First-principles data

When a surface Mo atom (bonded to 10 Mo, and to C of the adsorbate; level with the adsorbate-free surface's top heavy atom; one of 2 alike) beside reacted GaEt3 (split into C4H10Ga (on Mo) and C2H5 (on Mo)) on bare Mo(110) (coverage 0.89 per nm²) is calculated with r²SCAN+rVV10 (remark: other products may be lower), the minimum Mo–Mo bond length is 2.67 Å, the longest Mo-Mo bond distance is 3.12 Å and the Mo–C(ads) bond length is 2.46 Å.